Calculated properties

ordered Ba0.5Sr0.5CuSF (P4mm), strained +3.6% in shear between [110] and [001]
functional: PBEsol+U
ΔE vs. the undeformed cell: 3.157 meV per atom
shear stress: 1.595 GPa

CdHg2Zn2Se5 (R3m), +2.4% biaxial strain in the (0001) plane
functional: Stillinger-Weber (force field)
ΔE vs. the undeformed cell: 10.08 meV per atom
avg. in-plane stress (+ = tension): 2.573 GPa

Ga2AlBP4 (P3m1), (10-10) in-plane biaxial strain of +3%
functional: r2SCAN meta-GGA
ΔE vs. the undeformed cell: 21.86 meV per atom
avg. in-plane stress (+ = tension): 6.139 GPa

ordered Mg0.8Zn0.2S0.6Se0.4 (R3m), (0001) in-plane biaxial strain of +1%
functional: vdW-DF-cx
ΔE vs. the undeformed cell: 1.579 meV per atom
avg. in-plane stress (+ = tension): 1.038 GPa

mohite (dicopper tin trisulfide), -0.5% axial strain in the [001] direction
functional: MACE-MPA-0+D3(BJ) (machine-learned potential)
ΔE vs. the undeformed cell: 0.087 meV per atom
stress along the uniaxial loading direction (positive for tension): -0.285 GPa

chalcopyrite copper indium sulfide (I-42d), (001) in-plane biaxial strain of +3%
functional: vdW-DF-cx
ΔE vs. the undeformed cell: 8.445 meV per atom
avg. in-plane stress (+ = tension): 1.906 GPa

ordered In0.5Al0.5P (I-42d), (001) in-plane biaxial strain of +3%
functional: r2SCAN meta-GGA
ΔE vs. the undeformed cell: 13.82 meV per atom
avg. in-plane stress (+ = tension): 3.125 GPa

MgCdZnO3 (P3m1), (0001) in-plane biaxial strain of -1.5%
functional: DFT (PBEsol)
ΔE vs. the undeformed cell: 3.615 meV per atom
avg. in-plane stress (+ = tension): -2.858 GPa

ordered Ge0.5Si0.5O2 (Cmmm), (010) in-plane biaxial strain of +0.8%
functional: rigid-ion Morse (force field)
ΔE vs. the undeformed cell: 2.420 meV per atom
avg. in-plane stress (+ = tension): 5.382 GPa

ZrS3 (zirconium trisulfide) (P2_1/m), -3% axial strain in the [010] direction
functional: DFT-LDA
ΔE vs. the undeformed cell: 9.078 meV per atom
stress along the uniaxial loading direction (positive for tension): -4.875 GPa

InGaBP3 (P6_3mc), (0001) plane strained biaxially by -3%, remaining dimensions unchanged
functional: r2SCAN meta-GGA
ΔE vs. the undeformed cell: 22.77 meV per atom
avg. in-plane stress (+ = tension): -6.810 GPa

ordered Mg0.2Cd0.8O (I4/m), (100) in-plane biaxial strain of -2%
functional: DFT (PBEsol)
remark: doubtful: two programs disagree under PBEsol
ΔE vs. the undeformed cell: 6.887 meV per atom

TeO3 (tellurium trioxide) (R-3c), +1% axial strain in the [0001] direction
functional: OFR2
ΔE vs. the undeformed cell: 0.707 meV per atom
stress along the uniaxial loading direction (positive for tension): 1.911 GPa

ordered AlP0.25As0.5Sb0.25 (P-42m), +2.4% axial strain in the [110] direction
functional: r2SCAN meta-GGA
ΔE vs. the undeformed cell: 4.576 meV per atom
stress along the uniaxial loading direction (positive for tension): 2.550 GPa

TiSiC2 (P3m1), -2% axial strain in the [0001] direction
functional: PET-MAD-S 1.6 (machine-learned potential)
ΔE vs. the undeformed cell: 2.538 meV per atom
stress along the uniaxial loading direction (positive for tension): -3.264 GPa

Sc3Cu2Zn (P4/mmm), -1% uniaxial strain along [110]
functional: MACE-MPA-0 (machine-learned potential)
ΔE vs. the undeformed cell: 0.620 meV per atom
stress along the uniaxial loading direction (positive for tension): -1.119 GPa